unimolecular gas-phase decomposition of Ge(OH)₄ to Ge(OH)₃ + OH by PBE0-D3(BJ)//ωB97X-D3(BJ) (remark: not checked against measurements) -> dissociation energy at 0 K 4.29 eV
the gas-phase dissociation InMe(SMe) → In(SMe) + CH3 by r2SCAN-D4//ωB97X-D3(BJ) (remark: not checked against measurements) -> dissociation energy at 0 K 0.85 eV
loss of one Li atom from Li(O₂CH) to give O₂CH in the gas phase by ωB97M-V//ωB97X-D3(BJ) (remark: not checked against measurements) -> dissociation energy at 0 K 5.39 eV
gas-phase dissociation InCl(NEtMe) → InCl + NEtMe by PBE0-D3(BJ)//ωB97X-D3(BJ) (remark: not checked against measurements) -> dissociation energy at 0 K 0.53 eV